Simulation summary

We ran DFT (PBEsol) on Ir2FeMoB2 [Pmn21, No. 31] (+2% biaxial strain in the (010) plane) and found that its electronic DOS in a window of about ±0.4 eV centered on the Fermi energy is 0.633 states/eV per atom, its spin polarization near the Fermi level is -11.07 %, its largest local magnetic moment (spin contribution) is 2.260 μB, its energy relative to the unstrained structure is 9.393 meV atom⁻¹ and its mean biaxial stress (tension positive) is 6.486 GPa.
When LaCoMnSi2 [I-4m2] is calculated with SevenNet-0 (machine-learned potential) (remark: without LO-TO splitting), the highest-frequency Γ mode without LO–TO splitting is 368 cm-1.